First-principles data

According to PW6B95-D3(BJ)//ωB97X-D3(BJ), the reactant complex of the gas-phase protolysis MoH(CH3O)Cp2 + CH3OH → Mo(CH3O)2Cp2 + H2 (singlet state) (remark: not checked against measurements) has an enthalpy at 298 K relative to the separated reactants of -45.0 kJ/mol.

At the TASK on r2SCAN geometries level, Si3Ge (P-4m2) with N on 1.56% of the Ge sites (1.9×10²⁰ cm⁻³) (ordered alloy, periodic array of neutral dopants, at the undoped r2SCAN lattice, site symmetry m, no spin-orbit coupling) (remark: not checked against measurements; another form is close in energy, and other methods may prefer it) shows a share of the conduction band edge on N of 1.5 % and a spin splitting of the conduction band edge (minority minus majority) of -0.076 eV.

At the HSE06 on r2SCAN geometries level, a Ga atom (bonded to 4 O; 3.61 Å from the defect) at an O vacancy (charge +2; the missing O was bonded to 4 Zn; nearest metals Zn at 1.6 Å, Zn at 1.9 Å, Zn at 2.2 Å, Zn at 2.5 Å and Zn at 3.1 Å) in amorphous Ga-Zn oxide (Ga:Zn = 1:5) (remark: such values missed their lab check; a learned potential made the glass; includes a lasting rearrangement of the glass) shows a quadrupole coupling C_Q of ⁷¹Ga of 13.9 MHz.

According to DLPNO-CCSD(T)/CBS//B3LYP-D4 plus ωB97M-V/SMD solvation, H3O⁺-promoted hydrolysis of the Ge–H bond of GeH3-H in aqueous acid (direct mechanism with no adduct intermediate, 3 additional explicit waters, etchant concentration 1 mol/L) (remark: this method missed its lab check; the change with temperature is unreliable; ωB97M-V's barriers for Ge and SiGe are far above those from measured etch rates) has a log10 of the Eyring rate per bond in s⁻¹ (80 °C, 1 mol/L of etchant) of -11.2 and a log10 of the Eyring rate per bond in s⁻¹ (160 °C, 1 mol/L of etchant) of -8.1.

At the r²SCAN level, Ge on La's site next to N on O's site in hexagonal La2O3 (P-3m1) (charge 0, at a 4-fold site of O, C1 but nearly Cs symmetry, local vibrational mode: the 2nd highest of 2 found about its light atoms, mostly of atoms other than the defect's N) (remark: may lie within the host's longitudinal optical band) shows a share of the mode's kinetic energy (on an O 2.82 Å from the defect's N) of 0.45 and a share of the mode's kinetic energy (on a Ge 1.79 Å from the defect's N) of 0.08.

According to r2SCAN with HSE06 band edges, Nb on Ba's site in tetragonal BaTiO3 (P4mm) (with the pure elements as reservoirs) (remark: the perfect host is probably unstable at 0 K; not checked against measurements) has a formation energy with Fermi level in mid gap of 0.53 eV and a most stable charge with Fermi level in mid gap of 3 e.

At the ωB97M-V//r2SCAN+rVV10 level, the etch step (*O)SiF3 + CF3(g) → *OCF3 + SiF3(g) (CF3• breaking the last Si-O back bond, from the O side; once the site has reacted with 1 HF) on amorphous SiO2 with 4.1 F per nm² (at a site where one Si atom starts bonded to F at 1.56, F at 1.56, F at 1.57, O at 1.60 Å, 1.45 nm² cell) (remark: not checked against measurements; one patch of a glass that a learned potential made; one site of one small amorphous model; the surface is metastable, as it has a lower form) shows an adsorption energy before reaction (negative if bound) of -0.18 eV, a reaction energy (from the separated reactants to the separated products) of 1.45 eV and a reaction energy (from the separated reactants to the adsorbed products, before desorption) of 1.66 eV.

According to HSE, the complex formed by a substitutional germanium dopant and a nitrogen interstitial defect in silicon (spin magnetic moments of 1 and 0 μB in charge states 0 and -1, respectively, metastable in charge state 0) (remark: other motions may carry the capture; such barriers missed their lab check, and real ones can be far lower) has a Marcus capture barrier (hole capture at charge -1) of 0.07 eV.

According to PBEsol ΔSCF on r2SCAN+rVV10 geometries, a C atom (bonded to H and 2 C; one of 2 alike) of adsorbed MgCp2 (with a ligand detached from its metal) on bare Pnma-NiSi(010) (shortest cell edge along b) (areal coverage of 0.89 per square nanometer) (remark: not checked against measurements; the thin slab distorts; the surface is metastable, as it has a lower form; partly dissociated, with a bond stretched by over 18%; at best metastable, as a reacted form is lower) has a core-level C 1s binding-energy shift (relative to C bonded to H, 2 C and Mg in gaseous MgCp2, after adding the adsorbate-free surface's work function) of -0.93 eV.

At the HSE06 on r2SCAN geometries level, an O atom (bonded to 3 In and 1 Zn; 3.51 Å from the defect) at interstitial H (charge -1; as a hydroxyl; nearest metals Zn at 2.3 Å, Zn at 2.4 Å, In at 2.5 Å, Zn at 2.7 Å and Ga at 2.8 Å) in amorphous In-Ga-Zn oxide (In:Ga:Zn = 5:1:3) (remark: such values missed their lab check; a learned potential made the glass; the structure isn't a minimum in HSE06; it may ionize in a larger cell; metals trap two of the electrons, and in HSE06 such forms are almost never as stable as charge +1; includes a lasting rearrangement of the glass) shows a quadrupole coupling C_Q of ¹⁷O of -2.55 MHz.

According to r2SCAN+rVV10, the band of the C-H stretch of CH3 bonded to N (the lower in wavenumber of 2 such; 3 modes per cell) at the reacting site after the step N-H* + Hf(NMe2)4 → N-Hf(NMe2)3* + HNMe2 on β-Si3N4(10-10) surface terminated with 4.5 NH2 and 4.5 NH per nm² (A_cell = 1.3 nm²) (remark: not checked against measurements; the product may have lower forms) has an infrared intensity (per cell, field normal to the surface) of 15 km/mol.

At the DD-PBE0 on HSE06 geometries level, molybdenum on the titanium site in tetragonal strontium titanate (I4/mcm, tetragonal) (charge 0, spin 1, about C4h symmetry, nucleus: Ti with 6 O at 1.88 to 1.99 Å, 3.9 Å from the atom with the most spin, mean of 2 alike) (remark: hardly checked against measurements for such a metal; some of the distortion may be the host's own; the orbital term is left out, and may be large) shows an axial ⁴⁷Ti hyperfine coupling b (A∥ = a + 2b) of -0.31 MHz.

According to RPBE on r2SCAN geometries, Zn-for-Mo substitution in amorphous MoN (sample mean, one value per site) (remark: not checked against measurements; a learned potential made the glass) has a substitution energy (against bulk Zn and bulk Mo) of 1.50 eV.

According to ωB97M-V/SMD//B3LYP-D4, the second transition state in the aqueous oxidation of the Si-Si bond of SiF2-Si on an edge of a ten-atom cage cut from silicon and capped with H, as on a (100) face (a cluster model of silicon) by H2O2 with NH3 (3 further explicit waters, etchant at 1 mol/L, its parts already together, multistep oxidation; at this point: Si-O forms, Si-Si breaks and O-O breaks) has a Si-Si Wiberg bond order (bond to the leaving group) of 0.67, an intrinsic atomic orbital charge on the central Si of 1.35 e and an intrinsic atomic orbital charge on the leaving Si of -0.05 e.

At the RPBE level, diffusion of the interstitial B along the coincidence interface of tetragonal MoSi2(110) with Ta-terminated WC-type TaN(0001) (4:9 coincidence cell, rotation angle 0.1°, TaN strained by 2.8% and 2.5%) (remark: the same calculation in r2SCAN missed its lab check; an idealized interface) shows a segregation energy from the same defect in bulk MoSi2 (negative if bound) of -1.77 eV.

According to r²SCAN, the complex formed by gallium on the titanium site and magnesium on the titanium site in rutile titanium dioxide (P42/mnm, tetragonal) (defect charge of -3) has a Bader charge of O (mean over 2 atoms 1.3 Å from the defect's centre) of -1.21 e, a Bader charge of O (mean over 4 atoms 2.5 Å from the defect's centre) of -1.18 e, a Bader charge of Ti (mean over 2 atoms 3.1 Å from the defect's centre) of 2.31 e, a Bader charge of O (mean over 2 atoms 3.2 Å from the defect's centre) of -1.20 e, a Bader charge of O (mean over 2 atoms 3.3 Å from the defect's centre) of -1.19 e and a Bader charge of Ti (mean over 2 atoms 4.4 Å from the defect's centre) of 2.33 e.

According to r²SCAN, W5Si3 (I4/mcm) (W5Si3-type structure, in shear on (010) along [001], other stresses relaxed) has a strain energy (at 21% shear strain) of 198.7 meV/atom, a strain energy (at 22.6% shear strain) of 223.8 meV/atom, a strain energy (at 24.5% shear strain) of 253.3 meV/atom and a strain energy (at 28% shear strain) of 306.9 meV/atom.

According to optB86b-vdW on r2SCAN geometries, Cd migration by the vacancy mechanism in OsAl (Pm-3m) (on Os's site, paired with a vacancy of Os) (remark: not checked against measurements; an upper bound; activation energies built on it missed their lab check) has a migration barrier (in all three dimensions) of 2.95 eV and a top of the highest hop in which the guest moves (above the lowest guest-vacancy pair) of 1.76 eV.

According to rev-vdW-DF2, the reaction CH3CH2I* → C2H5* + I* on Ir(111) precovered with 2.9 PF3 per nm² (1.03 nm² cell) (remark: this method missed its lab check on clean surfaces' barriers) has an activation barrier from the adsorbed reactant of 0.65 eV, a reverse activation barrier from the separately adsorbed products of 1.83 eV and an energy of the transition state less that on the clean surface, both relative to the gas of 0.37 eV.

According to GGA-PBEsol, the band of the bend of OH bonded to Hf and Zr (mixed with the bend of OH bonded to Hf and two Zr; the highest in wavenumber of 3 such; one mode per cell) at the reacting site after the step O-HfCl3* + H2O → O-HfCl2(OH)* + HCl (earlier: HfCl4 binds at O-H and loses Cl as HCl) on ZrO2(-111) (monoclinic, hydroxylated, 4.5 bridging OH/nm²) (A_cell = 1.3 nm²) (remark: not checked against measurements; the product may have lower forms; rough, from few k-points) has an infrared intensity (per cell, summed over both in-plane directions) of 60 km/mol.

At the r2SCAN-D4//ωB97X-D3(BJ) level, the gas-phase ion-pair formation e⁻ + YCp2(SH) → YCp2⁺ + SH⁻ + e⁻ (remark: not checked against measurements) shows a thermochemical threshold energy at 0 K of 6.78 eV.

According to PBEsol on HSE06 geometries, the complex formed by carbon on the oxygen site and gallium on the aluminum site in sapphire (alumina) (charge +1, spin 1/2, about C1 symmetry, nucleus: O with 3 Al at 1.81 to 1.98 Å and 1 Ga at 2.08 Å, 2.56 Å from the atom with the most spin) (remark: this charge is never the stable one) has an isotropic ¹⁷O hyperfine coupling a of -15.4 MHz, an axial ¹⁷O hyperfine coupling b (A∥ = a + 2b) of -12.0 MHz, a quadrupole coupling eQVzz/h of ¹⁷O of 2.27 MHz and a net spin on the atom (in its Voronoi cell) of 0.072 electrons.

According to RPBE//r2SCAN+rVV10, the reaction Ga(Me2amd)* + F* + H(Me2amd)(g) → Ga(Me2amd)2* + HF(g) (Me2amd = N,N'-dimethylacetamidinate) at a top Ga atom (originally bonded to 3 N and 3 F) on GaN (0001) slab carrying 0.75 F per top Ga (A = 1.40 nm² per surface cell) (remark: not checked against measurements; a state may be metastable; the polar slab has an unscreened field) has a reaction energy of the ligand's uptake of 2.92 eV.

According to HSE06 (relaxed in HSE06), interstitial O in amorphous In-Ga-Zn oxide (In:Ga:Zn = 5:1:6) (at a site where it rests at charge 0 as a peroxide ion, with O bonded to In at 2.17 Å, Zn at 2.21 Å, In at 2.55 Å, and O bonded to In at 2.13 Å, In at 2.38 Å, In at 2.41 Å, Fermi level at the conduction band minimum, against ½O2) (remark: a learned potential made the glass; not checked against measurements, and a related check on crystals missed; one site in one model; a lower form of another sort isn't counted) has a formation energy (charge -1) of 0.21 eV.

According to RPBE on r2SCAN geometries, palladium diffusion via vacancies in niobium nitride (P-6m2, hexagonal) (at a N lattice site with a paired N vacancy, rich limits bounded by the pure elements or by spontaneously forming vacancies, no competing compounds included) (remark: the same calculation in r2SCAN missed its lab check; an upper bound; diffusion in real samples may be far faster) has an activation energy of diffusion with equilibrium vacancies (Nb-rich) of 4.09 eV and an activation energy of diffusion with equilibrium vacancies (N-rich) of 6.00 eV.

At the r2SCAN+rVV10 level, tin disulfide (P-3m1, trigonal) (1T, (0001)[2-1-10] shear, other stresses relaxed) (remark: the indices depend on the axes' setting, which may be turned 180° about c from the usual one) shows a distance between the Sn-S neighbours that the load stretches most (at 7.8% shear strain) of 2.579 Å, a distance between the Sn-S neighbours that the load stretches most (at 8.8% shear strain) of 2.579 Å and a distance between the Sn-S neighbours that the load stretches most (at 10.5% shear strain) of 2.578 Å.

At the r²SCAN level, a Ga atom (bonded to 4 O; 3.15 Å from the defect) at an O vacancy holding two H (charge +2; as one H on metal and a hydroxyl; the missing O was bonded to 3 Ga; nearest metals Ga at 1.8 Å, Ga at 2.1 Å, Ga at 2.1 Å, Ga at 3.1 Å and Ga at 3.6 Å) in amorphous oxide of In and Ga in the atomic ratio 1:5 (remark: such values missed their lab check; a learned potential made the glass) shows a quadrupole coupling C_Q of ⁷¹Ga of -17.7 MHz and a field-gradient asymmetry η of 0.14.

At the LDA level, an antiparallel bilayer of H-WTe2 on ZrS2 in AbC BaB stacking (sites lettered from the bottom, anions in capitals, strained to a common lattice) (remark: not checked against measurements; rough, as the gap is nearly or fully closed) shows an energy relative to AbC AcA stacking of 51.86 meV per unit cell, an interlayer spacing between the facing atomic planes of 3.174 Å, an electrostatic potential step (vacuum above minus below) of 499.0 mV, an interlayer shear mode of rigid layers of 9.1 cm-1 and an interlayer breathing mode of rigid layers of 31.5 cm-1.

According to r2SCAN+rVV10, HfO2, tetragonal, S.G. P42/nmc, cation sites 3.12% Mg and 6.25% Ta (fully relaxed, single Hf29Ta2MgO64 SQS) has a volume per cation site of 32.95 Å³.

At the rev-vdW-DF2 level, the reaction AlH3(N(CH3)3)* → AlH3* + N(CH3)3* on Al-terminated RuAl(100) precovered with 1.9 chd per nm² (1.61 nm² cell, chd: 1,3-cyclohexadiene) (remark: this method missed its lab check on clean surfaces' barriers; only an estimate, as no saddle converged) shows an activation barrier from the adsorbed reactant of 0.99 eV and an energy of the transition state relative to the gas-phase reactant of -1.31 eV.

According to r²SCAN, the (100) surface of boron nitride (F-43m, cubic) (18.0 Å slab cleaved between layers 0.90 Å apart to expose B and N on opposite faces, positions optimized in the 1×1 cell, boron lying 1.77 Å below the highest atom of the boron face) (remark: may depend on the slab's thickness) has an outward displacement from the bulk site of -0.01 Å, a lateral displacement from the bulk site of 0.00 Å, a Bader charge of 2.24 e, a shortest B-N distance of 1.557 Å and an atomic magnetic moment of 0.03 μB.

According to PBEsol ΔSCF on HSE06 geometries, an O atom (bonded to 1 O at 1.46 Å and 2 Hf at 2.19 to 2.32 Å; 2.7 Å from the defect's centre; 3.9 Å into the amorphous HfO2 from the interface) at interstitial O (charge 0; 2.8 Å into the amorphous HfO2 from the interface) in a stack of a-HfO2/a-In3GaZn2O8 stack (remark: atoms' shifts narrowly missed their lab check; one small model of the interface; includes a wider rearrangement of the stack; atoms move off their sites; a final state kept from drawing electrons into an empty level) has a core-level O 1s binding-energy shift (relative to the same atom without the defect) of 1.98 eV, an initial-state part of the O 1s shift (relative to the same atom without the defect) of 1.99 eV and a final-state (screening) part of the O 1s shift (relative to the same atom without the defect) of -0.01 eV.